Computed values

LaCrO3 [Pnma], spins alternating (010) planes by r2SCAN+rVV10 → magnetization M 0.00 Bohr magnetons per atom
VO (vanadium monoxide) [I4/mmm, no. 139], at a pressure of 8 GPa by DFT-PBE → magnetization M 0.00 Bohr magnetons per atom
Sr2SmIn [Fm-3m, no. 225] by DFT-PBE → magnetization M 1.68 Bohr magnetons per atom
CrGeTe2 [Pnnm, no. 58] by BLYP → magnetization M 1.00 Bohr magnetons per atom
VSnSe4, two-dimensional crystal by DFT-PBE (remark: doubtful) → magnetization M 0.13 Bohr magnetons per atom
Ni (nickel) by DFT-PBEsol (remark: doubtful) → magnetization M 0.60 Bohr magnetons per atom; vs experiment: saturation moment per atom = 0.62 μB (fcc)
MnFeNi6 [P4/mmm, no. 123] by DFT-PBEsol → magnetization M 1.23 Bohr magnetons per atom
CoAl [P63/mmc] by DFT (LDA) → magnetization M 0.19 Bohr magnetons per atom